Simulation summary

| formula | space group | case | theory | remark | lattice thermal conductivity at 200 K [W/(m K)] | lattice thermal conductivity at 400 K [W/(m K)] | lattice thermal conductivity at 600 K [W/(m K)] |
|---|---|---|---|---|---|---|---|
| 4H-silicon carbide | - | O interstitial defect, 4H polytype, charge -2, no free-carrier scattering, 1e20 defects/cm³, averaged over directions | r2SCAN + T-matrix and Boltzmann transport | this method missed its lab check on dopants that give free carriers; the defect's scattering is probably a little low | 476 | 186 | 120 |
| wurtzite AlN | P63mc | Cl on N's site, neutral, Cl relaxed off the site, 1e20 defects/cm³, averaged over directions | PBEsol (partly with r2SCAN force constants) + T-matrix and Boltzmann transport | the same calculation in r2SCAN missed its lab check; the change in the bonds probably reaches beyond the atoms calculated | 109 | 70.5 | 54.6 |